Calculated properties

| Crystal | Space group | Case | Functional | Calculated bandgap [eV] |
|---|---|---|---|---|
| Ga2Sb4P5As | P3m1 | constrained to the Ga2Al4P5As lattice | HSE06 hybrid DFT | 0.00 |